crystal  space group  theory  result
Ti2Zr6Pb16Ba9O25Se2S14  Fmm2  r2SCAN  density 6.93 g/cm³; energy above competing phases 14 meV/atom; cohesive energy 5.31 eV/atom
InKOS  I212121  r2SCAN  density 3.60 g/cm³; energy above competing phases 137 meV/atom; cohesive energy 3.64 eV/atom
TiZr2O3  P-6  r2SCAN  density 6.44 g/cm³; energy above competing phases 54 meV/atom; cohesive energy 6.93 eV/atom; states at Fermi level 0.05 per eV per atom
WRe3O  P-3m1  r2SCAN  density 17.93 g/cm³; energy above competing phases 106 meV/atom; cohesive energy 7.22 eV/atom; states at Fermi level 0.43 per eV per atom